compound  system  functional  QTAIM charge of the reacting W atom at the transition state [e]  QTAIM charge of the reacting C atom at the transition state [e]  QTAIM charge of the reacting H atom at the transition state [e]
pristine W(110)  reaction HfCp(NMe2)3 → C11H22HfN3* + H* (by C-H scission; HfCp(NMe2)3 = (cyclopentadienyl)tris(dimethylamido)hafnium) at a full inhibitor layer of thiophene (bound by thiophene → C4H4S*; 2.7 per nm²), cell footprint 1.48 nm²  r²SCAN+rVV10  0.32  0.53  -0.32